First-principles data

formula, system, method, remark, mean nearest-neighbor distance of O [Å], shortest nearest-neighbor distance of O [Å], longest nearest-neighbor distance of O [Å], displacement of O from the lattice site [Å], mean nearest-neighbor distance of the replaced atom in the undoped host [Å], mean linear lattice strain if the cell were freed [%]
4H-SiC (P63mc) with O on 6.25% of the Si sites (3.0×10²¹ cm⁻³), "periodic array of neutral dopants, site beside 4 C (quasi-cubic), at the undoped r2SCAN lattice, site symmetry m", DFT (r2SCAN), "not checked against measurements; the structure may be peculiar to so small a cell; another form is close in energy, and other methods may prefer it", 2.164, 1.512, 2.816, 0.35, 1.885, 0.047